{"compound": "near-interfacial V_O in an amorphous Al2O3/SiO2 bilayer, both layers amorphous", "system": "5.2 Å into the a-Al2O3 from interface 1", "method": "HSE06", "remark": "one site in one model; the glass itself may hold the carrier; includes a wider rearrangement of the stack; the carrier is trapped on other atoms nearby; this method missed its lab check", "thermodynamic charge-state transition energy (0/-2) measured from the valence band top of amorphous Al2O3 [eV]": 5.13}